First-principles data

Within RPBE on r2SCAN geometries, an extra Sn atom in amorphous TaC (relaxed from the largest voids, mean over sites) (remark: not checked against measurements; a learned potential made the glass; the glass settled further at some sites) is found to have an E_sol (ref. bulk Sn) of 1.50 eV.
Within scalar-relativistic PBE0, an isolated pair of neutral Zn and In atoms (lowest electronic state found, relative to the separate atoms) (remark: not checked against measurements) is found to have a pair potential V(r) at r = 2.2 Å of 0.694 eV, a pair potential V(r) at r = 2.4 Å of 0.028 eV and a pair potential V(r) at r = 2.6 Å of -0.240 eV.